DFT results

When Σ5 (210)[001] symmetric tilt grain boundary of Cu3Au-type Al3Sc with substitutional Cu on Sc sites (solute coverage of 0.89 nm⁻²) is calculated with GGA-PBEsol (remark: not checked against measurements), the E_seg at the most stable site vs. the same site type in bulk Al3Sc (negative if bound) is -1.12 eV.